According to r2SCAN+rVV10, Cs2LiFeCl6 (Fm-3m) (remark: not the ground state) has a maximum site-projected spin moment of 4.069 Bohr magnetons.
At the r²SCAN level, the (101) surface of CsCuF3 (P4/mbm) (8.4 Å thick layer) shows a maximum site-projected spin moment of 0.770 Bohr magnetons.
At the HSE06 level, a neutral Va_Cl center in Cs2HfF4Cl2 (C2/m) (36-atom host supercell) (remark: doubtful: differences from other cells or methods may come from unequal k-meshes, smearings or other settings) shows a maximum site-projected spin moment of 0.131 Bohr magnetons.
At the HSE06 level, a Mo_Ta center in NaBi2TaO6 (R3) (sublattice concentration 1/4) (remark: doubtful: differences from other cells or methods may come from unequal k-meshes, smearings or other settings) shows a maximum site-projected spin moment of 0.494 Bohr magnetons.
At the r2SCAN+rVV10 level, a neutral Bi_Br center in a sheet of BiSeBr (36-atom host supercell) (remark: doubtful: differences from other cells or methods may come from unequal k-meshes, smearings or other settings) shows a maximum site-projected spin moment of 0.984 Bohr magnetons.
At the r²SCAN level, a neutral Cu_i center in zincblende TiC (54-atom host supercell) shows a maximum site-projected spin moment of 0.038 Bohr magnetons.
According to LDA (VWN), ZnMoF6 (C2/m) has a maximum site-projected spin moment of 1.237 Bohr magnetons.
At the PBEsol level, Cr4Cu2CN (Pmm2) (remark: doubtful) shows a maximum site-projected spin moment of 0.681 Bohr magnetons.